{"formula": "Mo(110)-(2×1) with 0.5 ML of O in threefold hollow sites", "case": "surface Mo atom (bonded to 2 O and 9 Mo, and to N of the adsorbate; 1.1 Å below the adsorbate-free surface's top heavy atom) beside adsorbed atomic N, surface coverage 0.89 nm⁻²", "xc": "r2SCAN ΔSCF on r2SCAN+rVV10 geometries", "binding energy of the Mo 3d5/2 photoemission line (zero at the Fermi level, calibrated using one measured line) [eV]": 228.32, "Mo 3d5/2 chemical shift referenced to the substrate's own Mo 3d5/2 line [eV]": 0.42, "initial-state part of BE(Mo 3d5/2) − BE(substrate Mo 3d5/2) [eV]": 0.49, "final-state (screening) contribution to the Mo 3d5/2 binding energy shift from the substrate line [eV]": -0.07}
{"formula": "isolated slab with 8 metal-atom layers built from bulk P21/c Hf0.5Zr0.5O2 in the (101) orientation", "case": "alternately stacked hafnium and zirconium planes, uncoated", "xc": "r2SCAN+rVV10", "remark": "not checked against measurements", "E_surf (mean of both faces) [J/m2]": 2.01, "relative energy ΔE referenced to monoclinic P21/c bulk [meV per cation]": 645.0, "size of the vacuum-level shift from one face to the other [eV]": 0.01}